First-principles data

formula; system; method; remark; ⁷¹Ga QCC (C_Q) [MHz]
low-density amorphous InGaZnO₄ (4.75 g/cm³); Ga atom (bonded to 4 O at 1.83 to 1.90 Å), quenched, defect-free, sample ID 8; HSE06 on r2SCAN geometries; "such values missed their lab check; a learned potential made the glass"; 18.8